DFT results

According to CCSD(T)//ωB97X-D3(BJ), gaseous MgF (name: magnesium monofluoride) (remark: not checked against measurements) has a VIE of 7.86 eV, an adiabatic ionisation energy of 7.80 eV, a vertical EA of 1.35 eV, an adiabatic electron affinity of 1.37 eV and a vertical photodetachment energy of the anion of 1.43 eV.
According to CCSD(T)//ωB97X-D3(BJ), the EI fragmentation SiF2(NH3) + e⁻ → [NH3]⁺ + SiF2 + 2e⁻ (gas phase) (remark: not checked against measurements) has a 0 K thermochemical threshold energy of 10.75 eV.
At the a collision-limit estimate on CCSD(T)//PBE0-D3(BJ) with Lindemann falloff level, the gas-phase reaction cyclo[CH2CHCHCH2CHCHCHCH] → cyclo[CH2CHCHCHCHCHCHCH] + H (remark: not checked against measurements) shows a log k upper limit (base 10, k in s⁻¹) at 300 °C and 100 Pa N2 of -11.9.
At the DFT-r2SCAN level, an O atom (bonded to 2 Ga and 1 Zn; 3.88 Å from the defect) at interstitial H (charge +1; as a hydroxyl; nearest metals Zn at 2.6 Å, In at 2.6 Å, In at 2.7 Å, Zn at 2.9 Å and Zn at 3.1 Å) in InGaZnO4 (amorphous, low density, 5.24 g/cm³) (remark: not checked against measurements; a learned potential made the glass; without the cell's charged background, about 0.2 eV higher per unit of positive charge; with the core hole its sign may differ) shows an initial-state oxygen 1s core-electron binding energy minus its mean value in the film without defects of 0.07 eV and an initial-state O 1s core-level binding energy shift relative to the same atom in the defect-free structure of 0.01 eV.
According to r2SCAN+rVV10, one Hf atom on free-standing monolayer 1H-WS2 with one S vacancy in the upper face (where it lands from below) (remark: this method missed its lab check) has a z (mid-plane of the sheet = 0) of -2.24 Å.
According to CCSD(T)//ωB97X-D3(BJ), the gas-phase dissociative electron attachment e⁻ + InCl(OEt) → In(OEt)⁻ + Cl (remark: not checked against measurements) has a 0 K thermochemical threshold energy of 1.76 eV.
According to r2SCAN ΔSCF on r2SCAN+rVV10 geometries, a W atom (in Cl4W; bonded to 4 Cl, and to Si and 2 Ni of the surface) of reacted WCl6 (split into Cl4W (on Ni and Si) and 2 × Cl (on Si)) on bare Pnma-NiSi(010) (shortest cell edge along b) (surface coverage 0.89 nm⁻²) (remark: not checked against measurements; the thin slab distorts; the surface is metastable, as it has a lower form; other products may be lower; less sure for a transition metal in a compound) has a W 4f7/2 binding energy shift relative to W bonded to 6 Cl in gas-phase WCl6, with the work function of the adsorbate-free surface added of -6.17 eV, a tungsten 4f7/2 chemical shift (initial-state part, relative to tungsten bonded to 6 Cl in WCl6 vapour, after adding the work function of the surface without adsorbates) of -2.96 eV and a core-hole screening part of ΔE_B(W 4f7/2) relative to W coordinated by 6 Cl in WCl6(g), with the adsorbate-free work function Φ added of -3.21 eV.
At the RPBE level, cubic TiC (remark: not checked against measurements) shows a ρλ at constant λ of 23.5 ×10⁻¹⁶ Ω m².
At the DFT-HSE06 level, hexagonal Li-Pd compound Li2Pd (P6/mmm) (remark: not checked against measurements; the lattice has imaginary phonons at 295 K in one or more functionals) shows a product of bulk resistivity and electron mean free path for current along a, with constant mean free path of 19.4 ×10⁻¹⁶ Ω m², a c-axis ρ₀λ figure of merit in the constant-mean-free-path approximation of 7.44 ×10⁻¹⁶ Ω m² and a direction-averaged ρ₀λ product (constant mean free path approximation) of 12.6 ×10⁻¹⁶ Ω m².
At the HSE06-D3(BJ)//r2SCAN+rVV10 level, the reaction O-AlMe2* → O-Al(CH2)* + CH4 (hydrogen transfer between ligands; following O-H* + AlMe3 → O-AlMe2* + CH4; the grafted Al is bonded to one O and one OH of the surface) on hydroxylated α-Al2O3(0001), with 15.3 bridging OH per nm² (1.37 nm² cell) (remark: not checked against measurements; a lower path may exist) shows an activation barrier of 2.94 eV and a reverse barrier height with respect to the products in their adsorbed state of 1.08 eV.
According to ωB97M-V/C-PCM//B3LYP-D4 with no outer waters, the aqueous equilibrium [CrO3(OH)]⁻ + H2O2 ⇌ [CrO2(O2)(OH)]⁻ + H2O (ligand, in any protonation state: peroxide) (remark: not checked against measurements, and ωB97M-V/SMD's mean absolute error on binding constants is 8.1 log units) has a logarithmic equilibrium constant log K at 25 °C of 2.9.
According to DD-r2SCAN, an O-site vacancy in ferroelectric orthorhombic HfO2 (O site with Hf coordination number 4 and average bond distance 2.18 Å, supercell moment 1 μB for charge +1, 0 μB for charge 0, metastable atomic arrangement for charge +1) (remark: such values missed their lab check) has a Franck–Condon energy E_FC in final charge state +1, from the ground-state geometry of initial charge state 0 of 1.06 eV, a Huang–Rhys factor in charge state +1, starting from the geometry of charge state 0 of 34, an effective phonon energy ħΩ in charge state +1, along the +1/0 configuration coordinate of 25 meV, a Franck–Condon energy E_FC in final charge state 0, from the ground-state geometry of initial charge state +1 of 1.04 eV, a Huang–Rhys factor in charge state 0, starting from the geometry of charge state +1 of 33 and an effective phonon energy ħΩ in charge state 0, along the +1/0 configuration coordinate of 26 meV.
At the RPBE//r2SCAN+rVV10 level, aniline adsorbed on pristine Ir(111) (1.02 nm² surface unit cell) (remark: not checked against measurements) shows a molecular ΔE_ads (negative for binding) of -0.28 eV.
At the DFT-r2SCAN level, Mn replacing Si in 4H-SiC (P63mc) (at the 2a Wyckoff position with 4 C nearest neighbours, average distance 1.88 Å) shows a r_min(Mn–C), charge state q = +1 of 1.90 Å, an off-center distance of the Mn dopant, charge state +1 of 0.02 Å, a r_min(Mn–C), charge state q = 0 of 1.95 Å, an off-center distance of the Mn dopant, charge state 0 of 0.05 Å, a r_min(Mn–C), charge state q = -1 of 1.99 Å and an off-center distance of the Mn dopant, charge state -1 of 0.02 Å.
At the DFT-r2SCAN level, an O atom (bonded to 3 Ga; 2.94 Å from the defect) at an O vacancy (charge 0; the missing O was bonded to 2 Ga and 1 Zn; nearest metals Ga at 1.4 Å, Zn at 1.8 Å, Ga at 2.1 Å, Ga at 3.3 Å and Zn at 3.3 Å) in amorphous Ga-Zn mixed oxide with a molar Ga-to-Zn ratio of 1:1 (remark: such values missed their lab check; a learned potential made the glass) shows a NQCC C_Q for ¹⁷O of 5.85 MHz and a quadrupolar asymmetry parameter η_Q of 0.62.
According to DFT-PBEsol, zinc blende AlN with Si on 6.25% of the cation sites and compensating vacancies on 2.08% of the cation sites (stress-free, one quasi-random Al44Si3N48 cell) (remark: not checked against measurements) has a relative energy (wurtzite phase = 0) of 48.1 meV per formula unit.
At the rev-vdW-DF2//r2SCAN+rVV10 level, the reaction IMe → C5H8N2* (in which its C bonds to the surface's N; IMe = 1,3-dimethylimidazol-2-ylidene) on clean TiN(100) surface (1.16 nm² surface unit cell) (remark: not checked against measurements) shows a reaction energy from the separated reactants to the adsorbed products of -1.18 eV.
At the r2SCAN with HSE06 band edges level, Co replacing Cd in zinc blende CdS (remark: less sure for a partly filled d or f shell; this method missed its lab check) shows a transition level ε(+/0) measured from the VBM of 0.24 eV and a transition level ε(+/0) measured down from the CBM of 1.86 eV.
According to ωB97M-V/SMD//B3LYP-D4, the aqueous cleavage of the Si-H bond of SiH-H on an edge of a ten-atom cage cut from silicon and capped with H, as on a (100) face (a cluster model of silicon) by F⁻ (3 further explicit waters, etchant at 1 mol/L, associative path) (remark: this method missed its lab check) has a complexation free energy at 25 °C (reactant complex minus separated reactants) of 31.0 kJ mol⁻¹, a G(TS1) − G(separated reactants) for Si–F formation at 25 °C of 56.5 kJ mol⁻¹, a Gibbs free energy of the intermediate (adduct) relative to the separated reactants at 25 °C of 46.3 kJ mol⁻¹, a relative Gibbs energy of TS2 (Si-H cleavage and H transfer, 25 °C, separated reactants = 0) of 118.3 kJ mol⁻¹ and a relative Gibbs energy of the post-reaction complex (25 °C, separated reactants as zero) of -14.9 kJ mol⁻¹.
According to DFT (LDA), HfO2:Ce (Pca2₁, Ce on 6.25% of cation sites) ((111) layer strained biaxially by +2%, random alloy modelled by a single Hf30Ce2O64 SQS, no domain walls, long axis as 1 and polarization direction as 3, fluorite taken as the nonpolar reference) (remark: not checked against measurements) has a 33 component of the piezoelectric stress tensor e of -1.39 C/m2, a 31 component of the piezoelectric stress tensor e of -1.79 C/m2, a 32 component of the piezoelectric stress tensor e of -1.45 C/m2, a 15 component of the piezoelectric stress tensor e of -0.25 C/m2 and a 24 component of the piezoelectric stress tensor e of 0.74 C/m2.
According to ωB97M-V//ωB97X-D3(BJ), gaseous InMe(OEt) (name: ethoxo(methyl)indium) has an In 5s character of the excess-electron orbital in the relaxed anion of 34 %, an In 5p character of the excess-electron orbital in the relaxed anion of 30 %, a C 2p character of the excess-electron orbital in the relaxed anion of 23 %, a fraction of the relaxed anion's excess-electron orbital outside the occupied free-atom shells of 4 % and a root-mean-square radius of the excess electron's orbital at the optimized anion geometry of 2.2 Å.
According to transition-state theory on r2SCAN+rVV10, the reaction Mo(CO)6 → MoC6O6(NH2)* (in which the surface's Si-N bond parts, with what it took from the surface in brackets) at a full inhibitor layer of benzenethiol (bound by PhSH + NH2* → C6H5S* + NH3; 3.4 per nm²) on amorphous Si3N4 with 4.3 NH2 and 4.3 NH per nm² (1.16 nm² cell, gas at 10 Pa) (remark: not checked against measurements; its edge-sharing tetrahedra may be unusually reactive; one patch of a glass that a learned potential made; the slab has a lower form; with estimated vibrations) has a log₁₀ of the Arrhenius prefactor for the surface reaction starting from the adsorbed state, in s⁻¹, at 250 °C of 12.2 and a lg(k/s⁻¹) for the reaction starting from the adsorbed state, 250 °C of -15.9.
According to r2SCAN+rVV10, N2H4 over Mo(110) half covered by a (2×1) O adlayer in threefold hollows (non-dissociative adsorption, θ = 0.89 nm⁻²) has a shortest interfacial N-Mo bond, adsorbate N to substrate Mo of 2.31 Å, a largest change in d(N–N) from the free to the adsorbed molecule of 0.021 Å and a largest Δd(N-H) on adsorption of 0.011 Å.
At the ωB97X-D3(BJ) level, gaseous SnF4(NHMe2)⁻ (doublet, anion of: (dimethylamine)tetrafluorotin) shows a largest angle subtended at Sn by F and N of 86 degrees.
At the RPBE level, Mn replacing Ta in rock salt TaC (Fm-3m) (remark: not checked against measurements) shows an isotropic elastic dipole (positive for lattice expansion) of -4.0 eV.
At the HSE06 ΔSCF on r2SCAN geometries level, Si replacing Zn paired with Sn replacing Zn in zinc oxide (ZnO) (charge +2, atom: O with 1 Si at 1.62 Å and 2 Zn at 2.05 Å, 1.6 Å from the defect) (remark: such values missed their lab check) shows an O 1s XPS chemical shift relative to the defect-free host of 1.24 eV.
According to PBE0-D3(BJ)//ωB97X-D3(BJ), gaseous AlMe(Me-amd) (name: (N,N'-dimethylacetamidinato)(methyl)aluminium) (remark: not checked against measurements) has a VIE of 6.03 eV, an adiabatic ionisation energy of 4.98 eV, a vertical EA of -0.03 eV, an adiabatic electron affinity of 0.28 eV and a vertical photodetachment energy of the anion of 0.65 eV.
At the B2GP-PLYP-D3(BJ)//ωB97X-D3(BJ) level, the gas-phase dissociative electron attachment e⁻ + nBuOH → CH2CH2OH⁻ + C2H5 (parent molecule: 1-butanol) (remark: not checked against measurements) shows a 0 K thermochemical threshold energy of 3.06 eV.
According to r2SCAN+rVV10//rev-vdW-DF2, the reaction CHNH2* → NH2* + CH* on Si-terminated TiSi(210) (axes b < c < a) (remark: the same calculation in rev-vdW-DF2 missed its lab check) has a reaction barrier measured from the adsorbed reactant of 1.16 eV.
At the DFT-HSE06 level, V_O with added Cl near the a-HfO2/a-In2O3 interface (2.0 angstroms inside the HfO2 (amorphous) from interface 1) (remark: one site in one model; a metastable level; this method missed its lab check) shows a (+2/+1) charge transition level above the a-In2O3 VBM of 0.97 eV.
At the PBE0-D3(BJ)//ωB97X-D3(BJ) level, the gas-phase dissociation Se(vinyl)Cl → Se(vinyl) + Cl (remark: not checked against measurements) shows a bond dissociation energy D_0 of 2.57 eV.
At the PBEsol ΔSCF on r2SCAN+rVV10 geometries level, a C atom (bonded to 2 H, N and C; one of 2 alike) of intact adsorbed SiH3(NEt2) on bare CoSi2(111), ending in a Si-Co-Si trilayer (coverage 0.91 per nm²) (remark: its lab check passed, but had no case like this; at best metastable, as a reacted form is lower) shows a C 1s core-level binding energy relative to E_F (calibrated against one experimental peak) of 285.68 eV.